Task: estimate the r²SCAN (our DFT code, relaxing) result for a (10-12) GB in Ru with S substituting for Ru at the site of small Voronoi volume.
Answer: ΔE_seg per defect -1.80 eV, excess volume per unit area 0.614 Å and specific grain boundary resistance 0.4945 fΩ m²

Q: What does BEEF-vdW (Quantum ESPRESSO) give for O_ads on Ir/Ag(111) capped with one monolayer of Rh (strain = +2%)?
A: The O adatom adsorption energy (1/4 ML) is -3.59 eV, the differential O adsorption energy from 1/4 to 1/2 ML is -2.83 eV and the E_ads(O) from 1/2 to 1 ML is -1.59 eV.

Q: What does PET-MAD (a learned potential) give for a Σ9(221) grain boundary in Ir?
A: The grain boundary formation energy is 1.17 J/m2 and the excess volume per unit area is 0.290 Å.

Q: What does DFT-r2SCAN give for a Σ5(310) iridium grain boundary with carbon occupying interstitial position 1?
A: The ΔE_seg per defect is -1.70 eV, the grain boundary formation energy is 0.523 J/m2, the excess volume per unit area is 0.583 Å and the specific grain boundary resistance is 0.7791 fΩ m².

Task: estimate the LDA (SIESTA, on a learned potential's structure, single-ζ) result for a Σ5(210) grain boundary in Cu with C in hole 2 and C for its roomy atom.
Answer: specific grain boundary resistance 1.482 fΩ m²

Q: What does PET-MAD (a learned potential) give for O adsorbed on monolayer Al on Pt(111) under -0.5% strain?
A: The O adatom adsorption energy (1/4 ML) is -5.45 eV, the differential O adsorption energy from 1/4 to 1/2 ML is -6.08 eV, the E_ads(O) from 1/2 to 1 ML is -6.59 eV and the perpendicular O vibrational frequency at 1/4 ML is 468 1/cm.

Task: estimate the PET-MAD (a learned potential, free layers: 2, layers: 4) result for O₂ on a Re monolayer on Os(0001) under -4% strain with 1/2 ML of preadsorbed O.
Answer: Ea for O₂ dissociation 0.00 eV and reaction energy for dissociative O₂ adsorption -7.41 eV

Q: What does DFT-r2SCAN give for the S-doped Σ = 13 (510) boundary in copper with the dopant replacing the host atom at the compressed site and the expanded site vacant?
A: The ΔE_seg per defect is -0.441 eV, the excess volume per unit area is 1.13 Å and the specific grain boundary resistance is 0.5324 fΩ m².

Q: What does a tunnelling model on HSE06 + spin-orbit coupling give for the Al_Si defect coordinated to 1 Ti and 4 Si at site 3 in plane 2 of Si/a-Ti₀.₆₂Si₀.₃₈ junction sample 1?
A: The log₁₀[ρc/(Ω cm²)] is -8.99.

Q: What does PET-MAD (a learned potential) give for B hopping along Si²⁺-N(for O)-C(for Si⁴⁺) at a Si(001)/SiO2 interface, model B (across 20: Si-O-Si 149°)?
A: The E_final − E_initial for the jump is -0.704 eV and the diffusion barrier is 0 eV.

Q: What does r²SCAN (VASP, relaxed) give for the P-doped a-Ti₀.₃₃(Si,Ge)0.67/Si₀.₅Ge₀.₅ contact stack (sample 3, dopant substituted for Ge at site 5 of the amorphous film, local environment of 3 Ti and 2 Si)?
A: The segregation energy relative to the bulk is -1.32 eV, the electron SBH shift is 0.00927 eV and the V_doped − V_undoped is -2.53 Å³.

Task: estimate the r²SCAN (VASP, relaxed) result for a-Ni₀.₅₀Si₀.₅₀/Si (contact sample 4, dopant: Sb_Si, plane 3, site 3, NN: 4 Si).
Answer: segregation energy relative to the bulk -0.754 eV, electron SBH shift -0.694 eV and V_doped − V_undoped 8.53 Å³